## AlN in the flat-layer P6_3/mmc-type hexagonal structure (planarity imposed), with Zn on 8.33% and Zr on 8.33% of cation sites, pinned to the wurtzite polymorph's (0001) surface mesh, biaxial in-plane strain of 0%, cation disorder from a single Al40Zn4Zr4N48 SQS
r2SCAN+rVV10 results
effective coordination number (ECN) of N: 3.5
average bond length lav of N: 1.849 Å